First-principles data

formula & system & theory & remark & result \\
\hline
an isolated pair of neutral Ni and Hg atoms & lowest electronic state found, relative to the separate atoms & scalar-relativistic CCSD(T) & not checked against measurements; less sure, as one determinant describes the pair poorly & interaction energy ΔE$_{int}$ at 1.8 Å 5.173 eV \\
F-43m InAs containing 6.6×10²⁰ cm⁻³ of Cd_In defects (3.7% of In sites) & periodic array of neutral dopants, at the undoped r2SCAN+rVV10 lattice, no spin-orbit coupling & TASK on r2SCAN geometries & not checked against measurements & number of valence-band holes per acceptor 1 \\